Calculated properties

When the reaction HCOOH* → HCOO* + H* on Ir(211) precovered with 1.8 CH2CHCH2 per nm² (1.09 nm² cell) is calculated with harmonic transition-state theory on optB88-vdW//rev-vdW-DF2 (remark: the same calculation in rev-vdW-DF2 missed its lab check on clean surfaces' barriers; the barrier may be too low, as DFT didn't follow the whole path), the decadic logarithm of the forward rate coefficient in s⁻¹ at 200 °C is 12.2, the decadic logarithm of the forward rate coefficient in s⁻¹ at 300 °C is 12.5, the decadic logarithm of the forward rate coefficient in s⁻¹ at 400 °C is 12.7 and the log10 of the reverse rate constant in s⁻¹ at 300 °C, per site at unit coverages is 1.6.
We ran harmonic transition-state theory on rev-vdW-DF2 on the reaction Ru(dmbd)(CO)3* + O* → Ru(CO)3* + CH3C(CH2)C(CH3)CH2O* on Ru(10-15) (dmbd: 2,3-dimethylbutadiene) (remark: this method missed its lab check on barriers; the barrier may be far too high, as the path may not begin at the reactant's lowest pose) and found that its log10 of the forward reaction rate per site in s⁻¹ at unit coverages and 200 °C is -6.6, its log10 of the forward reaction rate per site in s⁻¹ at unit coverages and 300 °C is -3.0, its log10 of the forward reaction rate per site in s⁻¹ at unit coverages and 400 °C is -0.5 and its log10 of the reverse rate constant in s⁻¹ at 300 °C, per site at unit coverages is -0.6.
We ran harmonic transition-state theory on r2SCAN+rVV10//rev-vdW-DF2 on the reaction Mo(acac)3* → Mo(CH3C(O)CC(CH3)O)(acac)2* + H* on Mo(110) precovered with 9.1 O per nm² (1.75 nm² cell, acac: acetylacetonate) (remark: the same calculation in rev-vdW-DF2 missed its lab check on clean surfaces' barriers; the barrier may be too high, as the path starts above the reactants' lowest state; may be too fast, as any rise to the separated fragments isn't counted) and found that its decadic logarithm of the forward rate coefficient in s⁻¹ at 200 °C is 4.6, its decadic logarithm of the forward rate coefficient in s⁻¹ at 300 °C is 6.1, its decadic logarithm of the forward rate coefficient in s⁻¹ at 400 °C is 7.2 and its log10(sr) at 300 °C, with sr the reactive sticking coefficient without blocking by the layer is 0.0.
We ran harmonic transition-state theory on RPBE//rev-vdW-DF2 on the reaction Ni(tmeda)Cl2* → Ni(tmeda)Cl* + Cl* on Al-terminated Ni2Al3(10-11) (tmeda: tetramethylethylenediamine) (remark: may be bound too weakly, as this method favours another spin; it probably has a faster way to split) and found that its decadic logarithm of the forward rate coefficient in s⁻¹ at 200 °C is 12.4, its decadic logarithm of the forward rate coefficient in s⁻¹ at 300 °C is 12.4, its decadic logarithm of the forward rate coefficient in s⁻¹ at 400 °C is 12.4, its log10 of the reverse rate constant in s⁻¹ at 300 °C, per site at unit coverages is 5.1 and its log10 of the fraction of gas-phase collisions with the surface that lead to reaction at 300 °C is 0.0.
When H2(ads) → 2 H(ads) on Al-terminated RuAl(100), Cl precoverage 5.6 nm⁻² (surface cell area 1.07 nm²) is calculated with harmonic transition-state theory on rev-vdW-DF2 (remark: this method missed its lab check on clean surfaces' barriers; the search may have missed a lower arrangement of the layer), the decadic logarithm of the forward rate coefficient in s⁻¹ at 200 °C is 2.3, the decadic logarithm of the forward rate coefficient in s⁻¹ at 300 °C is 4.1, the decadic logarithm of the forward rate coefficient in s⁻¹ at 400 °C is 5.3, the log10 of the reverse rate constant in s⁻¹ at 300 °C, per site at unit coverages is -0.1 and the log10(sr) at 300 °C, with sr the reactive sticking coefficient without blocking by the layer is -9.2.
We ran harmonic transition-state theory on r2SCAN+rVV10//rev-vdW-DF2 on the surface step Rh(acac)(CO)2* → Rh(CO)2* + acac* on the rhodium (211) surface predosed with 11.2 H per nm² (1.78 nm² cell, acac: acetylacetonate) (remark: the same calculation in rev-vdW-DF2 missed its lab check on clean surfaces' barriers; the slab's lower magnetic state isn't used; may be too fast, as any rise to the separated fragments isn't counted) and found that its decadic logarithm of the forward rate coefficient in s⁻¹ at 200 °C is 9.0, its decadic logarithm of the forward rate coefficient in s⁻¹ at 300 °C is 9.6, its decadic logarithm of the forward rate coefficient in s⁻¹ at 400 °C is 10.1 and its log10(sr) at 300 °C, with sr the reactive sticking coefficient without blocking by the layer is 0.0.
We ran harmonic transition-state theory on rev-vdW-DF2 on the reaction Si2H6* → 2 SiH3* on Si-terminated tetragonal MoSi2(112) precovered with 4.0 N(CH3)2 per nm² (surface cell area 1.24 nm²) (remark: this method missed its lab check on clean surfaces' barriers; the barrier may be too high, as the path starts above the reactants' lowest state) and found that its decadic logarithm of the forward rate coefficient in s⁻¹ at 200 °C is -3.9, its decadic logarithm of the forward rate coefficient in s⁻¹ at 300 °C is -1.4, its decadic logarithm of the forward rate coefficient in s⁻¹ at 400 °C is 0.4 and its log10(sr) at 300 °C, with sr the reactive sticking coefficient without blocking by the layer is -14.0.
We ran harmonic transition-state theory on RPBE//rev-vdW-DF2 on CH2CHC* → CHCHC* + H* on η2-CuAl(001) (Al/Cu-terminated, axis convention b < c < a) and found that its decadic logarithm of the forward rate coefficient in s⁻¹ at 200 °C is -1.2, its decadic logarithm of the forward rate coefficient in s⁻¹ at 300 °C is 1.3, its decadic logarithm of the forward rate coefficient in s⁻¹ at 400 °C is 3.1 and its log10 of the reverse rate constant in s⁻¹ at 300 °C, per site at unit coverages is 5.3.
When the reaction Cu(dmap)2* → Cu(CH3N(CH3)CH2CH(CH2)O)(dmap)* + H* on Al-terminated θ-CuAl2(001) precovered with 21.9 Cu per nm² (1.83 nm² cell, dmap: 1-dimethylamino-2-propoxide) is calculated with harmonic transition-state theory on r2SCAN+rVV10//rev-vdW-DF2 (remark: the same calculation in rev-vdW-DF2 missed its lab check on clean surfaces' barriers; the surface itself rearranges; a bond is so stretched that an adsorbate may be little more than its pieces; the layer has a lower arrangement that the search missed; the layer is metastable; may be too fast, as any rise to the separated fragments isn't counted), the decadic logarithm of the forward rate coefficient in s⁻¹ at 200 °C is -4.1, the decadic logarithm of the forward rate coefficient in s⁻¹ at 300 °C is -1.2 and the decadic logarithm of the forward rate coefficient in s⁻¹ at 400 °C is 0.9.
We ran harmonic transition-state theory on r2SCAN+rVV10//rev-vdW-DF2 on the reaction Zr(CH3O)(MeCp)2(CH3)* → Zr(CH3O)(MeCp)2(CH2)* + H* on Al-terminated D023-ZrAl3(110) (remark: the same calculation in rev-vdW-DF2 missed its lab check on barriers) and found that its decadic logarithm of the forward rate coefficient in s⁻¹ at 200 °C is 6.5, its decadic logarithm of the forward rate coefficient in s⁻¹ at 300 °C is 7.6, its decadic logarithm of the forward rate coefficient in s⁻¹ at 400 °C is 8.3, its log10 of the reverse rate constant in s⁻¹ at 300 °C, per site at unit coverages is 0.5 and its log10 of the fraction of gas-phase collisions with the surface that lead to reaction at 300 °C is -0.7.
We ran harmonic transition-state theory on RPBE//rev-vdW-DF2 on *CH3CH(CH3)NCH → *CH3C(CH3)NCH + *H on NiAl(100) (Al-terminated) and found that its decadic logarithm of the forward rate coefficient in s⁻¹ at 200 °C is 2.7, its decadic logarithm of the forward rate coefficient in s⁻¹ at 300 °C is 4.5, its decadic logarithm of the forward rate coefficient in s⁻¹ at 400 °C is 5.7 and its log10 of the reverse rate constant in s⁻¹ at 300 °C, per site at unit coverages is 6.3.
When the reaction SiH3SiHSiH3* → SiH3SiH* + SiH3* on Sc/Si-terminated ScSi(010) (axes c < a < b) is calculated with harmonic transition-state theory on RPBE//rev-vdW-DF2, the decadic logarithm of the forward rate coefficient in s⁻¹ at 200 °C is 7.9, the decadic logarithm of the forward rate coefficient in s⁻¹ at 300 °C is 8.6, the decadic logarithm of the forward rate coefficient in s⁻¹ at 400 °C is 9.1 and the log10 of the reverse rate constant in s⁻¹ at 300 °C, per site at unit coverages is 3.9.